Calculated properties

Calculations on the (11-20) surface of CsPo in P63/mmc (6.2 Å film) with PBEsol+D3 yield a specific surface energy of 0.29 J/m2.
Calculations on the rhombohedral PdAu2(11-20) surface in R-3m (slab thickness = 4.3 Å) with GGA-PBEsol yield a specific surface energy of 1.51 J/m2.
Calculations on the cubic Au4Al(001) surface in P2_13 (slab thickness = 3.5 Å) with GGA-PBEsol yield a specific surface energy of 1.07 J/m2.
With MACE-MPA-0 (machine-learned potential), we obtain for the (100) surface of HfTi2C3 in I4/mmm (9.4 Å film) a specific surface energy of 3.20 J/m2.
Calculations on the Ga-III(101) surface in I4/mmm (slab thickness = 9.5 Å) with GGA-PBEsol yield a specific surface energy of 0.55 J/m2. In the lab, Ga (Cmce) shows a mean surface energy of 0.767 J/m² (283 to 293 K).
With SevenNet-l3i5 (machine-learned potential), we obtain for the orthorhombic VCoNi2Si5(100) surface in Imm2 (slab thickness = 7.6 Å) a specific surface energy of 1.60 J/m2.
With TM, we obtain for the hexagonal SrAuAs(11-20) surface in P6_3/mmc (slab thickness = 8.9 Å) (remark: doubtful: it includes the strain energy of another functional's geometry) a specific surface energy of 0.91 J/m2.
With HSE, we obtain for the monoclinic Pd8Au2Te(110) surface in C2/m (slab thickness = 7.8 Å) (remark: doubtful: it includes the strain energy of another functional's geometry) a specific surface energy of 1.30 J/m2.
Calculations on the rhombohedral YAgSSe(0001) surface in R-3m (slab thickness = 10.9 Å) with r²SCAN+D3(BJ) yield a specific surface energy of 0.45 J/m2.
With WC, we obtain for the orthorhombic SrScCuTe3(110) surface in Cmcm (slab thickness = 4.0 Å) (remark: doubtful: it includes the strain energy of another functional's geometry) a specific surface energy of 0.65 J/m2.
With r²SCAN+rVV10, we obtain for the tetragonal CaIr2Sn2(110) surface in P4/nmm (slab thickness = 8.7 Å) (remark: doubtful: it includes the strain energy of another functional's geometry) a specific surface energy of 1.30 J/m2.
With GGA-PBEsol, we obtain for the (11-20) surface of Mg2Pd3Sn2 in R3m (9.0 Å film) a specific surface energy of 1.05 J/m2.
Calculations on the (11-20) surface of InGa2BAs4 in R3m (9.8 Å film) with HSE03 (remark: doubtful: it includes the strain energy of another functional's geometry) yield a specific surface energy of 0.34 J/m2.
Calculations on the cubic AuCu(110) surface in Pm-3m (slab thickness = 8.6 Å) with r²SCAN yield a specific surface energy of 1.14 J/m2.
With HSE, we obtain for the orthorhombic Sc6NiGa5(010) surface in Cmmm (slab thickness = 13.9 Å) (remark: doubtful: it includes the strain energy of another functional's geometry) a specific surface energy of 1.16 J/m2.
Calculations on the monoclinic K3BAs2(110) surface in C2/c (slab thickness = 6.3 Å) with LDA (remark: doubtful: it includes the strain energy of another functional's geometry) yield a specific surface energy of 0.29 J/m2.